Simulation summary

* Rh₈CuNi (space group #123), at a pressure of 8 GPa: r²SCAN reflectance at 589 nm 81.22 %, refractive index at 589 nm 2.115, extinction coefficient at 589 nm 5.946, refractive index at 193 nm 0.775, extinction coefficient at 193 nm 2.115
* NbW₂Se₄Te₂ (space group #156): mBEEF density of states within about 0.2 eV of the Fermi level 0.495 states/eV per atom
* LiICl2 (space group P63/mmc): rSCAN hole mass (harmonic mean over directions) 0.921 m_e
* Bi₅SbS₄Te₅ (space group #156), ε_biax = +1% in the (0001) plane: PET-OMat-S+D3(BJ) (machine-learned potential) energy relative to the unstrained cell 1.313 meV/atom, mean in-plane stress, positive in tension 0.708 GPa
* ScGaGe (space group #63): HSE (remark: doubtful: it includes the strain energy of another functional's geometry) formation energy -0.58 eV/atom
* MnFeCo₃Ni₂Pd (space group #12): r²SCAN density of states within about 0.4 eV of the Fermi level 0.649 states/eV per atom, spin polarisation near the Fermi level -55.90 %, largest spin moment on one atom 3.702 μB, energy relative to the P-1 order -1.491 meV/atom
* Gd₃SnC (space group #221), with the lattice vectors of Gd₃SnO: optPBE-vdW calculated band gap 0.00 eV
* NbWGe (space group #129): vdW-DF2 density of states within about 0.2 eV of the Fermi level 0.708 states/eV per atom
* Sr₃In₂O₅Se (space group #123): DFT-LDA formation energy -2.42 eV/atom
* Co₃Mo₂Al (space group #123): MACE-MPA-0 (machine-learned potential) lowest optical phonon at the zone centre (negative if imaginary) 105.8 cm⁻¹
* WSe2 (space group P-3m1), at 8 GPa: RPA@r²SCAN enthalpy relative to the P-6m2 structure 168.8 meV/atom
* V2Cu (space group Fmmm), +2.4% biaxial strain in the (001) plane: GGA-PBEsol volume 12.7 Å³/atom
* CsScMnI₆ (space group #149), (0001) plane strained biaxially by +3%, remaining dimensions unchanged: B1WC calculated band gap 3.11 eV
* ordered NbW₀.₅Mo₀.₅ (space group #225): DFT-LDA density of states within about 0.2 eV of the Fermi level 0.558 states/eV per atom, mean Fermi velocity 8.528 10⁵ m/s
* Nb₆Ni₇ mu phase: r²SCAN lattice constant a 4.845 Å, lattice constant c 26.23 Å, density 9.046 g/cm³, mean distance to the nearest neighbour 2.527 Å
* SrIr3Al2 (space group P6/mmm): SevenNet-0 (machine-learned potential) formation energy -0.66 eV/atom
* PdCuSn₆ (space group #2): GGA-PBEsol formation energy -0.10 eV/atom
* FeCo₂Rh (space group #119): GGA-PBEsol lattice constant a 3.578 Å, lattice constant c 7.178 Å, density 9.996 g/cm³, mean distance to the nearest neighbour 2.530 Å, shortest distance from Rh to another atom 2.530 Å
* C₁₆H₆F₄N₂O₂ (space group #14), at a pressure of 2 GPa: DFT-LDA electron effective mass 3.65 m_e
* HfTaV2C4 (space group C2/m), +1.5% uniaxial strain along [100]: GGA-PBEsol energy relative to the unstrained cell 3.231 meV/atom, uniaxial stress, positive in tension 7.068 GPa
* Ga₂Al₄N₃As₃ (space group #156), under uniaxial strain of -0.8% in the [1-100] direction: GGA-PBEsol density of states within about 0.4 eV of the Fermi level 0.113 states/eV per atom, energy relative to the unstrained cell 0.333 meV/atom, uniaxial stress, positive in tension -0.863 GPa
* Cu2Zn3Ga3 (space group R32): GGA-PBEsol formation energy -0.01 eV/atom
* C₉H₈BrNO (space group #2): r²SCAN+D3(BJ) (remark: doubtful: it includes the strain energy of another functional's geometry) formation energy -0.10 eV/atom
* HfPt₇ (space group #225): DFT-LDA density of states within about 0.2 eV of the Fermi level 0.971 states/eV per atom